When Sr3Ga3Ge2SbO14 [P321] is calculated with r²SCAN, the mean atoms-in-molecules (AIM) basin volume for Sr is 17.2 Å3, the mean atoms-in-molecules (AIM) basin volume for Ga is 8.2 Å3, the mean atoms-in-molecules (AIM) basin volume for Ge is 8.2 Å3, the mean atoms-in-molecules (AIM) basin volume for Sb is 8.9 Å3 and the mean atoms-in-molecules (AIM) basin volume for O is 15.0 Å3.